When Σ3 (112)[1-10] symmetric tilt grain boundary of CsCl-structured RuAl with substitutional Ag on Ru sites (1.15 solute atoms per nm²) is calculated with r2SCAN (remark: not checked against measurements; the solute's site lies off the boundary plane), the E_seg (best site, relative to the matching site in bulk RuAl, negative if bound) is -0.01 eV.